DFT results

When a neutral Mg vacancy in MgWPt2 [P4/mmm] (32-atom cell) is calculated with rVV10, the average DOS within approximately ±0.4 eV of the Fermi level is 0.484 states/eV per atom.
When hexagonal TaNb₃Cr₃ [P6mm] is calculated with DFT-HSE06, the average DOS within approximately ±0.4 eV of the Fermi level is 0.590 states/eV per atom and the formation energy referenced to the P6/mmm phases of Ta₄Cr₃ and Nb₄Cr₃ is -0.060 meV per atom.
When a niobium substitutional on tantalum in tetragonal TaCuGa₂ [P4/mmm] (1/8 substitution) is calculated with DFT-PBEsol, the average DOS within approximately ±0.4 eV of the Fermi level is 0.237 states/eV per atom.
When a neutral selenium-site vacancy (next to 2 Ta and 1 W) in orthorhombic TaWSe₄ [Pmma] (cell size N_atoms = 24) is calculated with DFT-HSE06 (remark: doubtful: the average over energy may be far from the value at the Fermi level itself, and can even change the other way), the average DOS within approximately ±0.4 eV of the Fermi level is 0.157 states/eV per atom.
When a hafnium substitutional on strontium in orthorhombic Sr₂Pt₃NiAl₄ [C222] (1/6 substitution) is calculated with DFT-PBEsol, the average DOS within approximately ±0.4 eV of the Fermi level is 0.581 states/eV per atom.
When Zr substituting for W (site 1 of 3) in Nb2W5C2N5 [P-6m2] (20% Zr) is calculated with SCAN, the average DOS within approximately ±0.4 eV of the Fermi level is 0.275 states/eV per atom.
When orthorhombic ordered Ga₀.₅Al₀.₅Sb [C222] is calculated with DFT (LDA), the average DOS within approximately ±0.4 eV of the Fermi level is 0.360 states/eV per atom.
When P substituting for N (next to 4 V and 2 W) in V2W2CN3 [Fmm2] (1 in 9) is calculated with DFT-PBEsol, the average DOS within approximately ±0.4 eV of the Fermi level is 0.284 states/eV per atom.
We ran DFT-r2SCAN on Co5Ni3Cu2 [Pm] and found that its average DOS within approximately ±0.4 eV of the Fermi level is 0.906 states/eV per atom, its spin polarisation near the Fermi level is -70.29 % and its highest spin moment of any atom is 1.996 μB.
When an antimony substitutional on selenium (site 3 of 7) in trigonal Zr₂Pt₂SSe₇ [P3m1] (1/21 substitution) is calculated with rVV10, the average DOS within approximately ±0.4 eV of the Fermi level is 0.257 states/eV per atom.
We ran WC on A15 trivanadium silicide [Pm3̄n] and found that its average DOS within approximately ±0.4 eV of the Fermi level is 1.264 states/eV per atom.
We ran DFT-HSE06 on P substituting for As (8-fold site) in Sr2Ag4SbAs3 [C222] (1 in 9) and found that its average DOS within approximately ±0.4 eV of the Fermi level is 0.200 states/eV per atom.